Computed values

non-crystalline La18.18Si18.18O63.64, C interstitial, mean over sites by DFT-HSE06 (remark: this method failed its lab check; a learned potential made the glass) => (2-/4-) thermodynamic transition level above the valence band edge 4.35 eV, (2-/4-) thermodynamic transition level below the conduction band edge 1.49 eV, (2+/-) thermodynamic transition level above the valence band edge 3.54 eV, (2+/-) thermodynamic transition level below the conduction band edge 2.30 eV, (-/4-) thermodynamic transition level above the valence band edge 4.18 eV, (-/4-) thermodynamic transition level below the conduction band edge 1.65 eV